HSE06 predicts that the (100) surface plane of Au3Mn [I4/mmm, no. 139] (4.0 Å film) has a calculated band gap of 0.00 eV.
HISS gives the (001) surface plane of CuHfSi4Zr [Cmcm, no. 63] (7.3 Å film) (remark: doubtful: it includes the strain energy of another functional's geometry) a specific surface energy of 1.96 J m-2.
vdW-DF2 predicts that Co_Fe (site 2 of 4) in AlFe8Nb2Ta [P3m1, no. 156] (1 in 24) (remark: doubtful: it includes the strain energy of another functional's geometry) has a substitution energy E_sub of 0.01 eV.
LDA predicts that the (100) surface plane of Cd3S3Se2Zn2 [Imm2, no. 44] (4.0 Å film) has an ionization energy of 5.85 eV.